Computed values

We ran ωB97M-V//PBE0-D3(BJ) on the gas-phase reaction Rh(MeCp)(chd) → Rh(cyclo[CH2CHCHCHCHCH]) + MeCpH (MeCpH: 1-methylcyclopentadiene, chd: 1,3-cyclohexadiene) (remark: this method missed its lab check on main-group barriers; the saddle lies below the separated products) and found that its ΔH‡_298 (single step) is 310.0 kJ/mol.

We ran PBE0-D3(BJ) on the gas-phase reaction Sb(NEt2)3 + NH3 → Sb(NH2)(NEt2)2 + HNEt2 (remark: not checked against measurements; the barrier from the reactants' complex may be much higher) and found that its apparent enthalpy barrier of the single step at 298 K, relative to infinitely separated reactants is 64.8 kJ/mol and its ΔS^‡ of the elementary step at 298 K and 1 bar, vs. separated reactants is -170 J/(mol K).

We ran r2SCAN-D4//PBE0-D3(BJ) on the gas-phase reaction SiMe3(NMe2) + H2O → SiMe2(NMe2)(OH) + CH4 (remark: not checked against measurements; the barrier from the reactants' complex may be much higher) and found that its apparent enthalpy barrier of the single step at 298 K, relative to infinitely separated reactants is 163.9 kJ/mol.

We ran ωB97M-V//PBE0-D3(BJ) on the gas-phase reaction InF3 + H2S → InF2(SH) + HF (remark: not checked against measurements; the saddle lies below the separated products; the reactants first form a complex; the barrier from the reactants' complex may be much higher) and found that its apparent enthalpy barrier of the single step at 298 K, relative to infinitely separated reactants is -53.8 kJ/mol, its apparent Gibbs free energy barrier of the single step at 298 K and 1 bar, relative to infinitely separated reactants is -12 kJ/mol, its apparent Gibbs free energy barrier of the single step at 500 K and 1 bar, relative to infinitely separated reactants is 18 kJ/mol and its apparent Gibbs free energy barrier of the single step at 700 K and 1 bar, relative to infinitely separated reactants is 47 kJ/mol.

When the gas-phase reaction In(NEt2) → InH + EtN=CHMe is calculated with PBE0-D3(BJ) (remark: not checked against measurements; the saddle lies below the separated products), the ΔH^‡(298 K), single step is 118.0 kJ/mol and the ΔS‡ (298 K, 1 bar), one step is 12 J/(mol K).

We ran r2SCAN-D4//ωB97X-D3(BJ) on the vapor-phase conversion of Zn(C₂H₅)₂ and OH into Zn(C₂H₄)(C₂H₅) and H₂O by an abstraction mechanism (remark: the same calculation in ωB97M-V missed its lab check on activation energies; the saddle lies below the separated products) and found that its activation enthalpy ΔH‡ at 298 K for the doublet pathway from isolated reactants is -117.9 kJ/mol.

We ran ωB97M-V//ωB97X-D3(BJ) on the protonolysis reaction PtCl₂(CO)₂(g) + HI(g) → PtClI(CO)₂(g) + HCl(g) (remark: this method missed its lab check on activation energies) and found that its enthalpy of activation at 298 K (singlet pathway, from separated reactants) is 57.2 kJ/mol.

When the gas-phase oxidative addition Ir(hfac)(CO)2 + H2 → IrH2(hfac)(CO)2 (hfac: hexafluoroacetylacetonate) is calculated with r2SCAN-D4//ωB97X-D3(BJ) (remark: the same calculation in ωB97M-V missed its lab check on activation energies), the enthalpy of activation at 298 K (singlet pathway, from separated reactants) is 87.8 kJ/mol.

When the gas-phase reaction ReO3Me + HF → ReO3F + CH4 is calculated with CCSD(T)//PBE0-D3(BJ) (remark: not checked against measurements; the barrier from the reactants' complex may be much higher), the apparent enthalpy barrier of the single step at 298 K, relative to infinitely separated reactants is 138.7 kJ/mol.

When the ligand-exchange pathway from SiHCl₃ + AlI₃ to SiCl₃I + AlHI₂ in the gas phase is calculated with PBE0-D3(BJ)//ωB97X-D3(BJ) (remark: not checked against measurements), the enthalpy of activation at 298 K (singlet pathway, from separated reactants) is 74.3 kJ/mol.

When the gas-phase reaction Hhfac → CF3CCC(CF3)O + H2O (Hhfac: hexafluoroacetylacetone (enol), hfac: hexafluoroacetylacetonate) is calculated with PBE0-D3(BJ) (remark: the same calculation in ωB97M-V missed its lab check on main-group barriers), the ΔH‡_298 (single step) is 354.8 kJ/mol and the entropy of activation at 298 K and 1 bar for a single step is 15 J/(mol K).

We ran CCSD(T)//PBE0-D3(BJ) on the gas-phase reaction CH3CH(CH3)NC(CH3)NC(CH3)CH3 → CH3C(CH3)NC(CH3)NH + CH3CHCH2 (remark: the same calculation in ωB97M-V missed its lab check on main-group barriers) and found that its ΔH‡_298 (single step) is 275.2 kJ/mol.

We ran PBE0-D3(BJ) on the gas-phase reaction BiCl3 + HF → BiFCl2 + HCl (remark: not checked against measurements; the saddle lies below the separated products; the barrier from the reactants' complex may be much higher) and found that its apparent enthalpy barrier of the single step at 298 K, relative to infinitely separated reactants is 33.3 kJ/mol and its ΔS^‡ of the elementary step at 298 K and 1 bar, vs. separated reactants is -132 J/(mol K).

We ran CCSD(T)//PBE0-D3(BJ) on the gas-phase reaction SiH2I2 + HF → SiHFI2 + H2 (remark: not checked against measurements; the barrier from the reactants' complex may be much higher) and found that its apparent enthalpy barrier of the single step at 298 K, relative to infinitely separated reactants is 140.6 kJ/mol.

When the gas-phase reaction TeH(tBu) → Te + isobutane is calculated with ωB97M(2)//PBE0-D3(BJ) (remark: not checked against measurements; the products need a change of spin), the ΔH^‡(298 K), single step is 160.9 kJ/mol.

We ran CCSD(T)//PBE0-D3(BJ) on the gas-phase reaction Sb(NHtBu)3 → Sb(NH2)(NHtBu)2 + Me2C=CH2 (remark: not checked against measurements) and found that its ΔH^‡(298 K), single step is 273.7 kJ/mol.